compound, case, theory, remark, result
addition MoO2Cl2(g) + H2(g) → Mo(OH)2Cl2(g), -, ωB97M-V//ωB97X-D3(BJ), not checked against measurements, "activation enthalpy at 298 K (from separated reactants, singlet path) 210.5 kJ/mol"
the gas-phase reaction MoHCl3(thf)2 → MoCl2(thf)2 + HCl, thf: tetrahydrofuran, PBE0-D3(BJ), not checked against measurements, reaction enthalpy at 298 K 99.1 kJ/mol; reaction entropy at 298 K and 1 bar 164 J/(mol K)
zircon-type hafnium(IV) silicate, "Si-on-Hf antisite, charge +2, spin 1, about C1 symmetry, nucleus: Si with 4 O at 1.57 to 1.67 Å, 3.29 Å from the atom with the most spin", DD-PBE0 on HSE06 geometries, "a lower, rearranged state exists; the isotropic part lacks core polarization", isotropic ²⁹Si hyperfine coupling a 14.3 MHz; axial ²⁹Si hyperfine coupling b (A∥ = a + 2b) 0.41 MHz
an antiparallel bilayer of MoSi2N4 in AbBcBbA AcCbCcA stacking, "sites lettered from the bottom, anions in capitals", optB86b-vdW, not checked against measurements; sensitive to the choice of valence shells, energy relative to AbBcBbA BaAcAaB stacking 74.29 meV per unit cell; interlayer spacing between the facing atomic planes 3.441 Å
Cu(111) with 4.6 F/nm² on the terrace, "etch step *CuF + *F → CuF2(g) (the Cu is an adatom, and takes F from the terrace), cell area 0.88 nm²", rev-vdW-DF2//r²SCAN+rVV10, not checked against measurements; the open-shell product is less sure, reaction energy (to the separated products) 2.24 eV; desorption energy of the gaseous product 2.72 eV
amorphous Ga-Zn mixed oxide with a molar Ga-to-Zn ratio of 1:2, "Zn atom (neighbours O at 1.86 and 1.98 Å; nearest metal Zn at 2.69 Å; 4.74 Å from the defect) with the most spin in its sphere at an O vacancy holding one H (charge 0; as H on metal; the missing O was bonded to 1 Ga and 2 Zn; nearest metals Ga at 1.8 Å, Zn at 1.9 Å, Zn at 2.1 Å, Zn at 3.0 Å and Ga at 3.4 Å)", r²SCAN, not checked against measurements; a learned potential made the glass; the isotropic part lacks core polarization; this form is never the stable one in HSE06, isotropic ⁶⁷Zn hyperfine coupling 547 MHz; principal ⁶⁷Zn hyperfine value (smallest in size) 534 MHz; principal ⁶⁷Zn hyperfine value (middle in size) 538 MHz; principal ⁶⁷Zn hyperfine value (largest in size) 571 MHz
[Ce(C3H3O4)(OH)(H2O)6]2+ (solvent: water), "square antiprismatic, singlet, ligand bound by 1 carboxyl O, protonated at carboxyl O; ligand, in any protonation state: malonate", B3LYP-D4/C-PCM with no outer waters, -, O-H bond length of the most positive H 0.971 Å; zero-point energy 584.8 kJ/mol; coordination number of Ce 8
gaseous SCl, -, PBE0-D3(BJ), -, dipole moment 0.02 D; HOMO energy -7.04 eV; computed HOMO-LUMO gap 2.58 eV; zero-point energy 3.6 kJ/mol; standard entropy at 298 K 236 J/(mol K); harmonic wavenumber of the strongest infrared band 595 cm-1